Calculated properties

r²SCAN+rVV10 predicts that C6H10N18O4 (space group P21/c) has a mean Bader charge (C) of 1.00 e, a mean Bader charge (H) of 0.49 e, a mean Bader charge (O) of -0.47 e and a mean Bader charge (N) of -0.50 e.

r2SCAN meta-GGA predicts that Sr3Fe2N4 (space group Pnna) has a mean Bader charge (Sr) of 1.43 e, a mean Bader charge (Fe) of 1.20 e and a mean Bader charge (N) of -1.68 e.

r2SCAN meta-GGA predicts that YMg5Sn6 (space group C2/m) has a mean Bader charge (Y) of 1.49 e, a mean Bader charge (Mg) of 1.47 e and a mean Bader charge (Sn) of -1.48 e.

r2SCAN meta-GGA predicts that Ti3Rh6Al (space group P21/m) has a mean Bader charge (Ti) of 1.51 e, a mean Bader charge (Rh) of -1.09 e and a mean Bader charge (Al) of 1.98 e.